Calculated properties

formula  symmetry  case  theory  remark  result
ordered Ge₀.₅Si₀.₅C  No. 187  -  r2SCAN+rVV10  -  mean atomic volume 15 Å³ per atom
Zn₃Cu  No. 139  -  HSE06  -  electronic density of states near the Fermi level (within about 0.2 eV) 0.204 states/eV per atom; mean Fermi speed 13.53 10⁵ m/s
TaNbCuAl₃  No. 160  uniaxial [11̄00] strain of -2%  r2SCAN  -  mean atomic volume 15 Å³ per atom
AgAl₂B₆  No. 191  -  PET-OMat-S (machine-learned potential)  -  formation energy from the elements 0.2 eV atom⁻¹
CaVO₂H  No. 123  -  PBEsol+DMFT  not the ground state  theoretical energy gap 0.0 eV
Ti2GaN  R-3m  at 5 GPa  r2SCAN  -  (V − V0)/V0 -2.779 %
ordered RbLiZn₀.₅Cd₀.₅Se₂  No. 21  -  PBEsol+D3(BJ)  -  formation energy from the elements -1.1 eV atom⁻¹
Ti₃Mo  No. 74  -  r2SCAN  -  mean atomic volume 16 Å³ per atom
KMg₄Bi₃  No. 166  -  LDA  -  elastic tensor component C44 17.63 GPa; νH 0.253; isotropic aggregate VP 3.137 km s⁻¹; vt (polycrystal) 1.805 km s⁻¹; Debye temperature (elastic) 190.7 K
BaZnBiH  No. 156  -  HSE06  -  formation energy from the elements -0.7 eV atom⁻¹
Ga2AlAsS3  Cm  -  r2SCAN  -  cell length a 12.80 Å; b-axis length 3.770 Å; cell length c 6.624 Å; density ρ 3.554 g/cm³; average distance from each atom to its closest neighbor 2.277 Å; β (conventional cell) 99.33 °
W₂MoSi₆  No. 69  -  HSE06  -  theoretical energy gap 0.0 eV